Simulation summary

| crystal | space group | theory | result |
|---|---|---|---|
| V<sub>2</sub>SnC MAX phase | P6<sub>3</sub>/mmc, #194 | GGA-PBE | shear modulus 74 GPa; Young's modulus 187 GPa |
| GdNbReB<sub>6</sub> | Pmma, #51 | r²SCAN | density 9.19 g/cm³; cohesive energy 6.79 eV/atom; states at Fermi level 0.22 per eV per atom |
| EuRh4SbAs2 | P4/mmm | r²SCAN | bulk modulus 107 GPa |
| BeAl<sub>2</sub>Se<sub>4</sub> | I-4, #82 | GGA-PBE | density 3.94 g/cm³; energy above competing phases 9 meV/atom; cohesive energy 3.85 eV/atom |
| Ca<sub>2</sub>ZnAs<sub>2</sub> | Cmc2<sub>1</sub>, #36 | HSE | formation energy -1.1 eV per atom |
| CaNi(SeO<sub>3</sub>)<sub>2</sub> | P-1, #2 | r2SCAN+U | formation energy -1.6 eV per atom |
| Li<sub>2</sub>Hg<sub>4</sub>O<sub>3</sub> | Fmm2, #42 | r²SCAN | formation energy -0.9 eV per atom |
| Rb3Mo2F9 | R3m | r2SCAN+U | volume 18 Å³ per atom |
| VWO<sub>4</sub> | C2/m, #12 | r2SCAN+rVV10 | density 7.87 g/cm³; energy above competing phases -12 meV/atom; cohesive energy 6.61 eV/atom; states at Fermi level 0.19 per eV per atom |
| Ba3TiTc2O9 | Amm2 | r2SCAN+U | theoretical least direct gap 1.55 eV |
| KHg<sub>2</sub>(SO<sub>3</sub>)Cl<sub>3</sub> | Cmc2<sub>1</sub>, #36 | r2SCAN+rVV10 | formation energy -1.3 eV per atom |
| Ta<sub>3</sub>SI<sub>7</sub> | P3m1, #156 | r2SCAN+D3 | theoretical least direct gap 0.74 eV |